DFT results

Mg7In5 (C2/m) / linear response in r2SCAN / total EPC strength: 0.558